* ZrVSe2Te2, 2D sheet: DFT-PBEsol density of states within about 0.2 eV of the Fermi energy 0.562 states/eV per atom, degree of spin polarisation around E_F 60.44 %, maximum local spin moment 1.287 Bohr magnetons
* Hf2VMoSi4 in Pmmm: DFT-r2SCAN density of states within about 0.2 eV of the Fermi energy 0.722 states/eV per atom
* La2TiNiS6 in Fm-3m: DFT-PBEsol density of states within about 0.2 eV of the Fermi energy 0.314 states/eV per atom
* cesium-I, (111) plane strained biaxially by +3%, remaining dimensions unchanged: DFT-PBE density of states within about 0.2 eV of the Fermi energy 1.270 states/eV per atom, Fermi-surface average of v_F 5.613 10⁵ m/s, elastic strain energy 2.203 meV/atom, mean in-plane normal stress in the tension-positive convention 0.116 GPa
* NiPdSi2 in P21, biaxial ε_∥ = +4.5%, (100) plane: LAK density of states within about 0.2 eV of the Fermi energy 0.218 states/eV per atom
* YPd2Si2 in I4/mmm, lattice parameters set to YNi2Si2 values: DFT-r2SCAN density of states within about 0.2 eV of the Fermi energy 0.398 states/eV per atom
* nickel disilicide in Fm-3m: DFT-PBEsol density of states within about 0.2 eV of the Fermi energy 0.298 states/eV per atom, Fermi-surface average of v_F 6.585 10⁵ m/s
* Sb2POBr in P4/nmm: DFT (LDA) density of states within about 0.2 eV of the Fermi energy 0.177 states/eV per atom
* Ag2CuSn in Pmm2, applied [001]–[100] shear of +4.5%: DFT-PBEsol density of states within about 0.2 eV of the Fermi energy 0.260 states/eV per atom, elastic strain energy 3.308 meV/atom, shear stress component 1.451 GPa
* PtHgSeTe in P4/mmm, lattice parameters set to PtPbSeTe values: optB88-vdW density of states within about 0.2 eV of the Fermi energy 0.617 states/eV per atom, Fermi-surface average of v_F 7.487 10⁵ m/s
* AuGaTe2 in P3m1: DFT (LDA) density of states within about 0.2 eV of the Fermi energy 0.369 states/eV per atom
* ordered Zr0.5Hf0.5Si in P21/m: DFT-r2SCAN density of states within about 0.2 eV of the Fermi energy 0.220 states/eV per atom
* Ba2TiVS6 in P-3m1: DFT-PBEsol (remark: doubtful) density of states within about 0.2 eV of the Fermi energy 0.322 states/eV per atom
* CuAgInSn in P3m1: DFT-r2SCAN density of states within about 0.2 eV of the Fermi energy 0.367 states/eV per atom, Fermi-surface average of v_F 9.909 10⁵ m/s
* Ta3W2C5 in R-3m, at 6 GPa: r2SCAN+rVV10 (remark: doubtful) density of states within about 0.2 eV of the Fermi energy 0.307 states/eV per atom
* 1T-NiTe2 in P-3m1: DFT (LDA) density of states within about 0.2 eV of the Fermi energy 0.520 states/eV per atom, Fermi-surface average of v_F 6.162 10⁵ m/s
* Hf4CN3 in R-3m: DFT-r2SCAN density of states within about 0.2 eV of the Fermi energy 0.259 states/eV per atom, E − E(C2/m, form 1) 13.16 meV/atom
* Nb3W3Al2 in Pmm2: DFT-PBE density of states within about 0.2 eV of the Fermi energy 0.915 states/eV per atom
* GaAlNP in R3m: DFT-PBE density of states within about 0.2 eV of the Fermi energy 0.157 states/eV per atom, Fermi-surface average of v_F 4.753 10⁵ m/s
* W2CO in P-6m2, at a pressure of 15 GPa: DFT-PBE density of states within about 0.2 eV of the Fermi energy 0.479 states/eV per atom, Fermi-surface average of v_F 5.713 10⁵ m/s
* WReTe4 in P-6m2, at a pressure of 6 GPa: DFT (LDA) density of states within about 0.2 eV of the Fermi energy 0.552 states/eV per atom
* ordered Nb0.5Ta0.5C in P4/mmm, lattice parameters set to ZrTaC2 values: DFT-PBEsol density of states within about 0.2 eV of the Fermi energy 0.356 states/eV per atom, Fermi-surface average of v_F 8.245 10⁵ m/s, Hill shear modulus 189.4 GPa, Hill Young's modulus E_H 453.1 GPa, elastic constant C11 489.1 GPa, elastic constant C12 146.7 GPa
* Ge2GaSbTe5 in R3m: r2SCAN+rVV10 (remark: doubtful) density of states within about 0.2 eV of the Fermi energy 0.330 states/eV per atom
* CoPtNi2 in C2/m: DFT-PBEsol density of states within about 0.2 eV of the Fermi energy 1.234 states/eV per atom, Fermi-surface average of v_F 2.610 10⁵ m/s, degree of spin polarisation around E_F -69.88 %, maximum local spin moment 1.723 Bohr magnetons
* PNbO4 in Cmmm: DFT-PBEsol (remark: doubtful) density of states within about 0.2 eV of the Fermi energy 0.065 states/eV per atom
* ordered Pd2Ge0.5Si0.5 in P-6m2: DFT-PBE density of states within about 0.2 eV of the Fermi energy 0.520 states/eV per atom
* CdPbSe2 in P4/mmm: r2SCAN+rVV10 density of states within about 0.2 eV of the Fermi energy 0.125 states/eV per atom
* MoTeSe in P3m1: WC (remark: doubtful) density of states within about 0.2 eV of the Fermi energy 0.320 states/eV per atom
* MnNbSb2 in P-3m1: DFT-PBE density of states within about 0.2 eV of the Fermi energy 0.619 states/eV per atom, Fermi-surface average of v_F 2.876 10⁵ m/s, degree of spin polarisation around E_F -31.32 %, maximum local spin moment 3.275 Bohr magnetons
* CrMoO6 in P4/mmm: LAK density of states within about 0.2 eV of the Fermi energy 0.412 states/eV per atom
* Ti4CrAlN2 in P-6m2, +1% uniaxial strain along [0001], other dimensions held: WC density of states within about 0.2 eV of the Fermi energy 0.647 states/eV per atom, degree of spin polarisation around E_F 1.89 %, maximum local spin moment 2.503 Bohr magnetons
* RuPd in R-3m: DFT (LDA) density of states within about 0.2 eV of the Fermi energy 1.392 states/eV per atom, Fermi-surface average of v_F 3.887 10⁵ m/s